{"compound": "marshite (CuI)", "method": "HSEsol", "calculated energy band gap [eV]": 2.52, "measured": "band gap = 2.95 eV (sphalerite, 298 K, direct)"}
{"compound": "Pb2SnTiO6", "space_group": "I4/m, no. 87", "system": "(1 0 0) surface, t_film = 11.4 Å", "method": "LAK", "calculated energy band gap [eV]": 2.46}
{"compound": "Bi3Sb", "space_group": "Cm, no. 8", "system": "(0 1 0) surface, t_film = 6.8 Å", "method": "PBE", "calculated energy band gap [eV]": 0.00}
{"compound": "MgZr2O5", "space_group": "Cmcm, no. 63", "system": "(0 0 1) surface, t_film = 15.6 Å", "method": "PBEsol", "calculated energy band gap [eV]": 3.86}